With r²SCAN ΔSCF, we obtain for interstitial Rh in β-Si3N4 (P63/m) (charge -3, atom: N with 4 Si at 1.79 to 1.93 Å, 2.8 Å from the defect) (remark: such values missed their lab check; metastable, as the same atoms form a lower defect) a N 1s core-level shift relative to the same site in the perfect crystal of -3.13 eV, a N 1s core-level shift with respect to the site-averaged pristine bulk value of -3.03 eV, an initial-state N 1s binding-energy shift with respect to the corresponding site in the pristine crystal of -2.43 eV and a ΔEB(N 1s) due to final-state effects (vs. the same site in the pristine host) of -0.70 eV.
Calculations on Va_Ga-Sc_Ga in GaN (charge -3, atom: N with 2 Ga at 1.84 Å and 1 Sc at 1.93 Å, 1.9 Å from the defect) with PBEsol ΔSCF on r²SCAN geometries (remark: such values missed their lab check) yield a change in nitrogen 1s binding energy from its perfect-crystal value of -2.82 eV.
With PBEsol ΔSCF on r²SCAN+rVV10 geometries, we obtain for an N atom (bonded to 2 C and Sn, and to Hf of the surface; one of 2 alike) of intact adsorbed Sn(NMe2)4 on hydroxylated m-HfO2(-111) with terminal and bridging OH coverages of 2.3 and 2.3 nm⁻² (surface coverage 0.76 nm⁻²) (remark: not checked against measurements; at best metastable, as a reacted form is lower) a N 1s core-level shift relative to N bonded to 2 C and Sn in gas-phase Sn(NMe2)4 of -0.21 eV.
With r²SCAN ΔSCF on r²SCAN+rVV10 geometries, we obtain for an N atom (in C4H12NO3Si; bonded to H, C and Si; accepting an H bond from O, donating an H bond to O) of the adsorbed product of the step O-SiH2(NHtBu)* + O3 → O-SiH(NHtBu)(OOOH)* (earlier: SiH2(NHtBu)2 binds at O-H and loses NHtBu as tBuNH2) on SiO2(101) (α-cristobalite, single SiOH: 4.9 nm⁻²) (surface coverage 0.61 nm⁻²) (remark: not checked against measurements; the product may have lower forms) a core-level N 1s binding-energy shift (relative to N bonded to H, C and Si in gaseous SiH2(NHtBu)2) of 0.64 eV, an initial-state part of the N 1s shift (relative to N bonded to H, C and Si in gaseous SiH2(NHtBu)2) of 1.36 eV and a final-state (screening) part of the N 1s shift (relative to N bonded to H, C and Si in gaseous SiH2(NHtBu)2) of -0.72 eV.
Calculations on an N atom (bonded to 2 C and Si, and to Al of the surface) of intact adsorbed SiH3(NiPr2) on clean AlN(10-10) (surface coverage 1.08 nm⁻²) with PBEsol ΔSCF on r²SCAN+rVV10 geometries (remark: not checked against measurements; at best metastable, as a reacted form is lower) yield a N 1s core-electron binding energy shift (ΔCEBE) relative to N attached to 2 C and Si in an isolated SiH3(NiPr2) molecule of 1.10 eV.
With PBEsol ΔSCF on HSE06 geometries, we obtain for an N atom (bonded to 3 Si at 1.68 to 1.81 Å; 2.8 Å from the defect's centre; 5.1 Å into the amorphous Si3N4 from the interface at the Ga face (0001) of GaN) at an N dangling bond (backed by two Si) (charge -1; 3.2 Å into the amorphous Si3N4 from the interface at the Ga face (0001) of GaN) in a stack of Si3N4/GaN structure with polar interfaces (remark: atoms' shifts narrowly missed their lab check; one small model of the interface; the defect has rebonded away from its first site) a N 1s core-level shift (CLS) referenced to the same atom in the defect-free cell of -0.28 eV, a N 1s binding-energy shift excluding final-state screening, vs. the same atom with no defect of -0.32 eV and a final-state contribution to the N 1s core-level shift relative to the same atom without the defect of 0.04 eV.
With PBEsol ΔSCF on r²SCAN geometries, we obtain for P_Si-P_Si in Si2N2O (Cmc21, No. 36) (charge 0, atom: N with 1 P at 1.53 Å and 1 Si at 1.66 Å, 1.5 Å from the defect) (remark: such values missed their lab check) a change in nitrogen 1s binding energy from its perfect-crystal value of -1.28 eV.